Within DFT-PBEsol, monoclinic Mg₂SnLi₂Te₄ (space group C2/m) is found to have an enthalpy of formation of -0.66 eV/atom.
C2H3AgClN (space group P21/m) was studied in HSE06+D3(BJ), where its enthalpy of formation equals -0.05 eV/atom.
rhombohedral PtV₃Hf₂ (space group R3̄m) was studied in DFT-PBEsol, where its enthalpy of formation equals -0.46 eV/atom.
Within r²SCAN+SOC, rhombohedral AlSc₂Na₃Sb₃H₃ (space group R3) is found to have an enthalpy of formation of -0.45 eV/atom.